Task: estimate the GGA-PBEsol result for LiSr2NS (P4/mmm).
Answer: stiffness matrix element C33 110.8 GPa, stiffness matrix element C44 26.88 GPa, ν (Hill average) 0.215, longitudinal wave speed c_L in a polycrystal 5.429 km s⁻¹, transverse elastic wave velocity in the polycrystal 3.273 km s⁻¹ and Debye characteristic temperature from elastic data 396.2 K

Task: estimate the rVV10 result for SbGaSSe2 (#160).
Answer: stiffness matrix element C33 49.84 GPa, stiffness matrix element C44 8.22 GPa and ν (Hill average) 0.317

Task: estimate the GGA-PBEsol result for ScAuIn5 (#123).
Answer: stiffness matrix element C33 84.57 GPa, stiffness matrix element C44 6.11 GPa, ν (Hill average) 0.426, longitudinal wave speed c_L in a polycrystal 3.115 km s⁻¹, transverse elastic wave velocity in the polycrystal 1.117 km s⁻¹ and Debye characteristic temperature from elastic data 133.1 K

Task: estimate the HSE result for Zr3NiCu2Al3 (P-62m).
Answer: stiffness matrix element C33 187.7 GPa, stiffness matrix element C44 111.0 GPa, ν (Hill average) 0.258, longitudinal wave speed c_L in a polycrystal 6.216 km s⁻¹, transverse elastic wave velocity in the polycrystal 3.549 km s⁻¹ and Debye characteristic temperature from elastic data 463.0 K

Q: What does GGA-PBEsol give for K2BiO3F (#107)?
A: The stiffness matrix element C33 is 83.08 GPa, the stiffness matrix element C44 is 17.09 GPa, the ν (Hill average) is 0.290, the longitudinal wave speed c_L in a polycrystal is 4.336 km s⁻¹, the transverse elastic wave velocity in the polycrystal is 2.356 km s⁻¹ and the Debye characteristic temperature from elastic data is 305.8 K.

Task: estimate the GGA-PBEsol result for LaAgIn5 (#123).
Answer: stiffness matrix element C33 90.35 GPa, stiffness matrix element C44 20.27 GPa, ν (Hill average) 0.327, longitudinal wave speed c_L in a polycrystal 3.421 km s⁻¹, transverse elastic wave velocity in the polycrystal 1.736 km s⁻¹ and Debye characteristic temperature from elastic data 198.2 K

Task: estimate the HSE result for HfZr3Pd2 (#99).
Answer: stiffness matrix element C33 146.8 GPa, stiffness matrix element C44 63.62 GPa, ν (Hill average) 0.331, longitudinal wave speed c_L in a polycrystal 4.629 km s⁻¹, transverse elastic wave velocity in the polycrystal 2.327 km s⁻¹ and Debye characteristic temperature from elastic data 286.9 K

Q: What does HSE give for CaCu2InS4 (I-42m)?
A: The stiffness matrix element C33 is 77.68 GPa, the stiffness matrix element C44 is 18.37 GPa, the ν (Hill average) is 0.326, the longitudinal wave speed c_L in a polycrystal is 4.736 km s⁻¹, the transverse elastic wave velocity in the polycrystal is 2.406 km s⁻¹ and the Debye characteristic temperature from elastic data is 295.6 K.

Task: estimate the HSE result for Sc3MgIn2 (#123).
Answer: stiffness matrix element C33 84.57 GPa, stiffness matrix element C44 66.90 GPa and ν (Hill average) 0.274

Q: What does GGA-PBEsol give for YPdMgGe2 (#119)?
A: The stiffness matrix element C33 is 174.5 GPa, the stiffness matrix element C44 is 63.49 GPa, the ν (Hill average) is 0.268, the longitudinal wave speed c_L in a polycrystal is 5.080 km s⁻¹, the transverse elastic wave velocity in the polycrystal is 2.859 km s⁻¹ and the Debye characteristic temperature from elastic data is 358.6 K.

Q: What does optB88-vdW give for AgTlSnCl6 (P312)?
A: The stiffness matrix element C33 is 16.92 GPa, the stiffness matrix element C44 is 7.74 GPa, the largest normal-mode wavenumber at the simulation cell's Brillouin-zone center is 257.2 cm^-1, the ν (Hill average) is 0.395, the longitudinal wave speed c_L in a polycrystal is 2.491 km s⁻¹ and the transverse elastic wave velocity in the polycrystal is 1.038 km s⁻¹.

Task: estimate the GGA-PBEsol result for YMgRh2Ge2 (#164).
Answer: stiffness matrix element C33 160.0 GPa, stiffness matrix element C44 59.20 GPa, directionally averaged bare plasma frequency 4.829 eV, Drude ħω_p (ab-plane component) 5.060 eV, c-axis unscreened plasma energy 4.328 eV and bulk resistivity × MFP, directional mean 12.76 10⁻¹⁶ Ω m²

Task: estimate the GGA-PBEsol result for NaLi2Sb (#160).
Answer: stiffness matrix element C33 24.09 GPa, stiffness matrix element C44 6.39 GPa, ν (Hill average) 0.199, longitudinal wave speed c_L in a polycrystal 3.720 km s⁻¹, transverse elastic wave velocity in the polycrystal 2.280 km s⁻¹ and Debye characteristic temperature from elastic data 258.2 K

Task: estimate the r²SCAN result for Ta2Pt3 (#139).
Answer: stiffness matrix element C33 401.3 GPa, stiffness matrix element C44 122.7 GPa, ν (Hill average) 0.324, longitudinal wave speed c_L in a polycrystal 4.459 km s⁻¹, transverse elastic wave velocity in the polycrystal 2.276 km s⁻¹ and Debye characteristic temperature from elastic data 301.4 K

Q: What does GGA-PBEsol give for Sc2TeSe (#194)?
A: The stiffness matrix element C33 is 134.7 GPa, the stiffness matrix element C44 is 73.62 GPa, the ν (Hill average) is 0.271, the longitudinal wave speed c_L in a polycrystal is 4.998 km s⁻¹, the transverse elastic wave velocity in the polycrystal is 2.801 km s⁻¹ and the Debye characteristic temperature from elastic data is 332.8 K.

Q: What does HSE give for SrRh2B2N (#139)?
A: The stiffness matrix element C33 is 357.7 GPa, the stiffness matrix element C44 is 77.24 GPa, the ν (Hill average) is 0.329, the longitudinal wave speed c_L in a polycrystal is 6.248 km s⁻¹, the transverse elastic wave velocity in the polycrystal is 3.156 km s⁻¹ and the Debye characteristic temperature from elastic data is 455.1 K.

Task: estimate the LDA result for BaSbAsO6 (#149).
Answer: stiffness matrix element C33 134.7 GPa, stiffness matrix element C44 42.37 GPa, ν (Hill average) 0.308, longitudinal wave speed c_L in a polycrystal 5.652 km s⁻¹, transverse elastic wave velocity in the polycrystal 2.980 km s⁻¹ and Debye characteristic temperature from elastic data 409.7 K

Q: What does HSE give for Ti2VMo2 (#166)?
A: The stiffness matrix element C33 is 273.7 GPa, the stiffness matrix element C44 is 67.67 GPa, the ν (Hill average) is 0.359, the longitudinal wave speed c_L in a polycrystal is 5.971 km s⁻¹, the transverse elastic wave velocity in the polycrystal is 2.797 km s⁻¹ and the Debye characteristic temperature from elastic data is 377.7 K.

Q: What does GGA-PBEsol give for Ti3Mo5 (#115)?
A: The stiffness matrix element C33 is 318.1 GPa, the stiffness matrix element C44 is 35.55 GPa, the ν (Hill average) is 0.382, the longitudinal wave speed c_L in a polycrystal is 5.773 km s⁻¹, the transverse elastic wave velocity in the polycrystal is 2.520 km s⁻¹ and the Debye characteristic temperature from elastic data is 341.1 K.

Q: What does rVV10 give for SnPbSi2S6 (P312)?
A: The stiffness matrix element C33 is 34.97 GPa, the stiffness matrix element C44 is 0.88 GPa and the ν (Hill average) is 0.356.

Q: What does GGA-PBEsol give for Pt3Au2 (R-3m)?
A: The stiffness matrix element C33 is 321.2 GPa, the stiffness matrix element C44 is 32.61 GPa, the ν (Hill average) is 0.400, the longitudinal wave speed c_L in a polycrystal is 3.860 km s⁻¹, the transverse elastic wave velocity in the polycrystal is 1.575 km s⁻¹ and the Debye characteristic temperature from elastic data is 211.7 K.

Q: What does GGA-PBEsol give for LaIrSb (P63/mmc)?
A: The stiffness matrix element C33 is 79.18 GPa, the stiffness matrix element C44 is 39.14 GPa, the directionally averaged bare plasma frequency is 4.023 eV, the Drude ħω_p (ab-plane component) is 3.752 eV, the c-axis unscreened plasma energy is 4.515 eV and the bulk resistivity × MFP, directional mean is 12.57 10⁻¹⁶ Ω m².

Task: estimate the GGA-PBEsol result for Ta4MnCo (#97).
Answer: stiffness matrix element C33 328.4 GPa, stiffness matrix element C44 57.62 GPa, ν (Hill average) 0.376, longitudinal wave speed c_L in a polycrystal 4.571 km s⁻¹, transverse elastic wave velocity in the polycrystal 2.036 km s⁻¹ and Debye characteristic temperature from elastic data 275.5 K

Q: What does GGA-PBEsol give for ZrVSn (#139)?
A: The stiffness matrix element C33 is 218.2 GPa, the stiffness matrix element C44 is 63.81 GPa and the ν (Hill average) is 0.335.